Computed values

Cs2K2ZnBi2 in R-3m, #166 | r²SCAN | formation energy per atom -0.49 eV per atom
Zn2SnSiSb4 in I-4, #82 | PET-MAD-S 1.6 (machine-learned potential) | bulk elastic modulus 49 GPa
ZnHg3SeTe3 in R3m | LDA (remark: doubtful: the gap is so narrow that the bands may be crossed or inverted) | computed direct band gap 0.034 eV
Ba4SeS2Te in Pmmm | GGA-PBEsol | formation energy per atom -2.00 eV per atom
Be2Hg5Te7 in R3m, #160 | r²SCAN | formation energy per atom -0.20 eV per atom
AgCd2Ga in R3m, #160 | PET-MAD-S 1.6 (machine-learned potential) | elastic tensor component C44 9.66 GPa | VRH Poisson's ratio 0.436 | longitudinal acoustic velocity (polycrystalline average) 2.902 km s⁻¹ | polycrystalline transverse sound velocity 0.975 km s⁻¹ | elastic Debye temperature θD 123.1 K
CoPt7 in I4/mmm | optB86b-vdW | magnetic moment per atom 0.44 μ_B/atom
Ta4GaAlC2 in P-6m2, #187 | r2SCAN+D3(BJ)-ATM+SOC | mean density of states in a window of roughly ±0.2 eV centred on EF 0.349 states/eV per atom
La2AgZn3 in P-6m2, #187 | PET-OMAD-S (machine-learned potential) (remark: doubtful: it relaxed to a cell whose proportions differ from the given one's by over 8%) | average volume per atom 21.4 Å³ per atom
CaGa2TiO6 in R3, #146 | GGA-PBEsol | static k value 19.0
alpha-mercury sulfide | TM (remark: doubtful: it includes the strain energy of another functional's geometry) | formation energy per atom -0.19 eV per atom [measured: formation enthalpy -58.2 kJ/mol (α (cinnabar), 298 K)]
Ba3Zr2PbO9 in P-3m1, -2.25% biaxial strain in the (0001) plane | GGA-PBEsol | mean clamped-ion dielectric constant 5.057 | isotropically averaged refractive index n(λ → ∞) 2.249 | linear birefringence (e-ray index minus o-ray index) 0.028